Simulation summary

r2SCAN's bands fitted to HSE06's (with spin-orbit coupling) run on RhSbTe (space group P213) finished: band gap of the bands used, in HSE06 with spin-orbit coupling = 0.72 eV
r2SCAN's bands fitted to HSE06's (with spin-orbit coupling) run on SrPo (space group Fm-3m) finished: band gap of the bands used, in HSE06 with spin-orbit coupling = 1.43 eV
r2SCAN's bands fitted to HSE06's (with spin-orbit coupling) run on Cu2MgSiS4 (space group Pmn21) finished: band gap of the bands used, in HSE06 with spin-orbit coupling = 3.12 eV
r2SCAN's bands fitted to HSE06's (with spin-orbit coupling) run on Ba3P14 (space group P21/c) finished: band gap of the bands used, in HSE06 with spin-orbit coupling = 2.44 eV
r2SCAN's bands fitted to HSE06's (with spin-orbit coupling) run on LaAsP4 (space group P21/m) finished: band gap of the bands used, in HSE06 with spin-orbit coupling = 0.60 eV
r2SCAN's bands fitted to HSE06's (with spin-orbit coupling) run on LiCuGa2Te4 (space group I-4) finished: band gap of the bands used, in HSE06 with spin-orbit coupling = 1.59 eV
r2SCAN's bands fitted to HSE06's (with spin-orbit coupling) run on Cs2MgSnTe4 (space group I-42m) finished: band gap of the bands used, in HSE06 with spin-orbit coupling = 1.64 eV
r2SCAN's bands fitted to HSE06's (with spin-orbit coupling) run on K2GeSe4 (space group P21/c) finished: band gap of the bands used, in HSE06 with spin-orbit coupling = 2.69 eV
r2SCAN's bands fitted to HSE06's (with spin-orbit coupling) run on MgBeGe2As4 (space group I-4), temperature: 900, bands: hse06, carriers: electrons, doping: 19 finished: band gap of the bands used, in HSE06 with spin-orbit coupling = 1.16 eV
r2SCAN's bands fitted to HSE06's (with spin-orbit coupling) run on ZnGaAsS (space group R3m) finished: band gap of the bands used, in HSE06 with spin-orbit coupling = 1.92 eV
r2SCAN's bands fitted to HSE06's (with spin-orbit coupling) run on HfGeTe4 (space group Cmc21) finished: band gap of the bands used, in HSE06 with spin-orbit coupling = 0.46 eV
r2SCAN's bands fitted to HSE06's (with spin-orbit coupling) run on tellurobismuthite (bismuth telluride), temperature: 600, bands: hse06, carriers: holes, doping: 19 finished: band gap of the bands used, in HSE06 with spin-orbit coupling = 0.16 eV
r2SCAN's bands fitted to HSE06's (with spin-orbit coupling) run on CuCd2GaTe4 (space group I-42m) finished: band gap of the bands used, in HSE06 with spin-orbit coupling = 1.04 eV
r2SCAN's bands fitted to HSE06's (with spin-orbit coupling) run on YCuTe2 (space group P3m1), temperature: 600, bands: hse06, carriers: electrons, doping: 19 finished: band gap of the bands used, in HSE06 with spin-orbit coupling = 0.87 eV
r2SCAN's bands fitted to HSE06's (with spin-orbit coupling) run on TiGe2O6 (space group P42/mnm), temperature: 900, bands: hse06, carriers: holes, doping: 19 finished: band gap of the bands used, in HSE06 with spin-orbit coupling = 3.26 eV
r2SCAN's bands fitted to HSE06's (with spin-orbit coupling) run on HgCd2Se2S (space group Cmc21) finished: band gap of the bands used, in HSE06 with spin-orbit coupling = 1.17 eV